Computed values

rev-vdW-DF2 predicts that NH on Ru/Si-terminated CsCl-type RuSi(110) precovered with 14.4 Si atoms per square nanometre (simulation cell of 0.97 nm² in the surface plane) has a shortest bond from adsorbate N to surface Si of 1.75 Å and a N-H bond length within the adsorbate of 1.02 Å.
r²SCAN+rVV10 predicts that HNMe2 adsorbed on α-cristobalite SiO2(101) with 4.9 Si-H per nm² (molecular adsorption, coverage 0.61 nm⁻²) has a shortest bond from adsorbate N to surface Si of 2.26 Å and a largest change in C-N bond length on adsorption of 0.012 Å.